Calculated properties

Crystal; Symmetry; System; Theory; Remark; Result
Rh2BaGeP; -; (100)-oriented film, roughly 8 Å in thickness, outermost Rh sites occupied by Ir; DFT-HSE06; -; D(E) averaged from about 0.2 eV below to about 0.2 eV above EF 0.435 states/eV per atom
monoclinic La6GeTe3S2; C2/m, no. 12; (0 1 0) surface, film thickness 19.3 Å; DFT-PBEsol; -; D(E) averaged from about 0.2 eV below to about 0.2 eV above EF 0.509 states/eV per atom
tetragonal PdTa2; P4/nmm, no. 129; (1 0 0) surface, film thickness 8.2 Å; DFT-r2SCAN; -; D(E) averaged from about 0.2 eV below to about 0.2 eV above EF 0.875 states/eV per atom
hexagonal InNiY; P-62m, no. 189; (10-10) surface, film thickness 6.4 Å; EV93; doubtful; D(E) averaged from about 0.2 eV below to about 0.2 eV above EF 1.088 states/eV per atom
tetragonal Pt2YCa; P4/mmm, no. 123; (1 1 0) surface, film thickness 4.9 Å; DFT-r2SCAN; -; D(E) averaged from about 0.2 eV below to about 0.2 eV above EF 0.486 states/eV per atom
hexagonal InAg2Ca; P63/mmc, no. 194; -; DFT-HSE06; -; D(E) averaged from about 0.2 eV below to about 0.2 eV above EF 0.361 states/eV per atom
orthorhombic MnMo5Nb6; Immm, no. 71; (0 0 1) surface, film thickness 20.2 Å; WC; -; D(E) averaged from about 0.2 eV below to about 0.2 eV above EF 0.740 states/eV per atom
hexagonal Cu2ScMg; P63/mmc, no. 194; (10-10) surface, film thickness 3.8 Å; DFT-HSE06; -; D(E) averaged from about 0.2 eV below to about 0.2 eV above EF 0.540 states/eV per atom
Al2Cu4Ag; -; (100)-oriented film, thickness ≈ 8 Å, indices referred to the ordered cell; DFT-r2SCAN; -; D(E) averaged from about 0.2 eV below to about 0.2 eV above EF 0.306 states/eV per atom
Au3Sb2; R-3m; (11-20) surface, 5.9 Å film; DFT-r2SCAN; -; D(E) averaged from about 0.2 eV below to about 0.2 eV above EF 0.462 states/eV per atom
RuWTa4; -; (110)-oriented film, roughly 9 Å in thickness, outermost Ru sites occupied by Os; DFT-HSE06; -; D(E) averaged from about 0.2 eV below to about 0.2 eV above EF 0.492 states/eV per atom
MgHf2Zr; P4mm; (110) surface, 10.9 Å film; r2SCAN+SOC; -; D(E) averaged from about 0.2 eV below to about 0.2 eV above EF 1.099 states/eV per atom
AuNi; -; (001)-oriented film, roughly 14 Å in thickness, outermost Au sites occupied by Ag; MS0; -; "D(E) averaged from about 0.2 eV below to about 0.2 eV above EF 0.573 states/eV per atom; spin polarisation in the vicinity of the Fermi level -41.98 %; maximum atom-resolved spin moment 0.822 Bohr magnetons"
cubic IrYb; Pm-3m, no. 221; -; DFT-r2SCAN; doubtful; "D(E) averaged from about 0.2 eV below to about 0.2 eV above EF 3.779 states/eV per atom; avg. Fermi velocity vF 1.456 10⁵ m/s"
tetragonal Cu8Co; I4/mmm, no. 139; (1 1 0) surface, film thickness 10.6 Å; DFT-HSE06; -; "D(E) averaged from about 0.2 eV below to about 0.2 eV above EF 0.237 states/eV per atom; spin polarisation in the vicinity of the Fermi level -6.63 %; maximum atom-resolved spin moment 1.975 Bohr magnetons"
orthorhombic FeUSi; Pnma, no. 62; (0 1 0) surface, film thickness 3.8 Å; DFT (LDA); -; D(E) averaged from about 0.2 eV below to about 0.2 eV above EF 1.472 states/eV per atom